DFT results

- CsKSF6 (P312): GGA-PBEsol median energy of the optical transitions 8.310 eV
- cubic AgSrBaP (F-43m): HSE06+BSE median energy of the optical transitions 1.159 eV
- HP-clinoenstatite MgSiO3, (100) plane strained biaxially by +2%, remaining dimensions unchanged: mBEEF median energy of the optical transitions 13.63 eV
- alpha-TeO2 (P41212): WC median energy of the optical transitions 5.717 eV
- CsTlSe (P4/nmm): HSE06+BSE median energy of the optical transitions 3.759 eV
- monoclinic KScS2O8 (C2/m), in the ScAgS2O8 lattice: r²SCAN median energy of the optical transitions 12.64 eV
- monoclinic Na2Se5 (C2/m), +2.25% shear deformation between [001] and [010]: MN15-L median energy of the optical transitions 3.233 eV
- Sr4GeSeBr2 (P2/m): r²SCAN+D3(BJ) median energy of the optical transitions 2.861 eV
- orthorhombic Hf2PbSrO6 (Imm2): GGA-PBEsol median energy of the optical transitions 6.768 eV
- 2H β-GaSe, -0.5% axial strain in the [0001] direction: TASK median energy of the optical transitions 5.982 eV
- monoclinic Ga5N3As2 (C2): HSE06+BSE median energy of the optical transitions 5.031 eV
- orthorhombic InCu2BSe4 (Aem2): r²SCAN0 median energy of the optical transitions 6.103 eV